DFT-r2SCAN predicts that KVS2 (space group R-3m) has a bulk modulus K of 56 GPa. r²SCAN+rVV10 with the gap of HSE06, with independent particles gives Hg2In4O2SeS4Cl2 (space group P1, #1) an extinction coefficient k of the film at 193 nm of 1.21 and a Re(ñ) of the film at 193 nm of 2.07. DFT-r2SCAN gives NaC4 (space group Immm, #71) a ρ of 1.50 g/cm3, an energy above the lowest-energy combination of other phases of 21 meV atom⁻¹, a cohesive energy (E_coh) of 6.29 eV atom⁻¹ and a DOS at E_F of 0.19 per eV per atom. r²SCAN+rVV10 gives CdAl2SiP4 (space group I-42m, #121) (temperature: 300) a κ_ph ∥ c (300 K, BTE, r2SCAN) of 21.89 W/mK. perturbation theory (r²SCAN) gives MoTeSe (space group P-3m1, #164) (temperature: 900, bands: hse06, carriers: electrons, doping: 19) a clamped-ion permittivity ε_∞ used for AMSET transport calculations of 14.4. r²SCAN+rVV10 predicts that LaHBr2 (space group R3m, #160) (temperature: 300) has a κ_ph ∥ c (300 K, BTE, r2SCAN) of 1.30 W/mK. r²SCAN+rVV10 predicts that InGa2P3 (space group Imm2, #44) has a formation enthalpy of -0.45 eV atom⁻¹. DFT-PBEsol predicts that V5MoGe2 (space group P-4m2, #115) has an ω_log of 24.2 meV, a clean-limit London penetration depth of 105 nm, an intrinsic coherence length ξ_0 of 4 nm, a Fermi-surface variation of the superconducting energy gap Δ of 30 % and a λ⟨ω²⟩ of 817 meV². DFT-HSE06 predicts that LiY3MgAs4 (space group R3m, #160) has a calculated energy gap of 0.22 eV. Boltzmann equation in PET-MAD, on a structure that the potential relaxed and DFT didn't predicts that NiGe5As4 (space group I-4, #82) (temperature: 300) (remark: without scattering by electrons; metallic, and in good metals electrons carry most of the heat; the lattice part leaves out scattering by electrons, so may be too high) has an isotropic average of the lattice thermal conductivity κ_l at room temperature from MLP-based BTE calculations of 12.89 W/mK, a lattice contribution to the thermal conductivity at room temperature, maximum over all directions (Boltzmann transport, machine-learnt potential) of 13.47 W/mK, a lattice thermal conductivity along the least conductive direction at room temperature (BTE, machine-learned potential) of 12.60 W/mK, a lattice thermal conductivity anisotropy ratio κ_max/κ_min at room temperature (BTE, machine-learned potential) of 1.07, a directionally averaged lattice thermal conductivity κ_L of the isotopically pure crystal at room temperature from the phonon BTE with an ML potential of 13.22 W/mK and a κ_ph(300 K) along a from Boltzmann transport with a machine-learned force field of 12.60 W/mK. DFT-HSE06 gives ZnSi3ON4 (space group C2/m, #12) a calculated direct band gap of 4.75 eV. DFT-r2SCAN predicts that the (100) facet of PbGd2S4 (space group I-42d, #122) has an E_surf of 0.52 J/m². DFT-r2SCAN predicts that Fe2Ga3N5 (space group I-4m2) has a net magnetic moment μ of 0.00 μB/atom. r²SCAN+rVV10 predicts that K5Re(CN)6 (space group C2/m, #12) has a formation enthalpy of -0.53 eV atom⁻¹. an independent-particle absorption spectrum (r²SCAN, shifted to HSE06's gap) predicts that calcium metagermanate (space group I4_1/a, #88) has a calculated optical absorption edge minus bandgap of 0.31 eV, a birefringence Δn at 589 nm of 0.001 and a refractive index at a wavelength of 589 nm of 1.82. DFT-r2SCAN predicts that CaSc2Hf3Pt4Sn3Bi2Te (space group P-4m2, #115) has a volume per atom of 23.9 Å^3/atom. DFT-r2SCAN predicts that the (102) facet of Ta8MoGa2Sn (space group C2/c, #15) has an E_surf of 2.25 J/m². HSE06+D3 predicts that AgAlGe2P4 (space group I-4, #82) has a volume per atom of 19.9 Å^3/atom. HSEsol gives Cu2ZnO2 (space group P41212) a volume per atom of 11.8 Å^3/atom. DFT-r2SCAN predicts that Fe3Rh2TeSe12 (space group P2/m) has a shear modulus of elasticity of 57 GPa and a Young's modulus (Y) of 139 GPa. DFT-HSE06 gives AgAlGeO4 (space group I-4, #82) a calculated energy gap of 3.36 eV. PBEsol, with the gap widened to HSE06's predicts that SmPN2 (space group Pmmn, #59) (remark: 4f levels left out) has a high-frequency dielectric constant with the band gap corrected to the HSE06 value of 5.5 and an ε_static (E_g widened to the HSE06 value) of 14.1. r²SCAN+DMFT at 600 K with a fixed double counting, paramagnetic, with an assumed rate for phonons gives Fe3Zn (space group Fm-3m, #225) (double counting: fixed, bands: r2scan, kelvin: 600) a ρ(T = 600 K) calculated within DMFT of 179 micro-ohm cm and a S(600 K) from paramagnetic DMFT of 10 uV/K. r²SCAN+rVV10 predicts that Li4Ir3F (space group P6_3/mmc, #194) has a volume per atom of 11.8 Å^3/atom.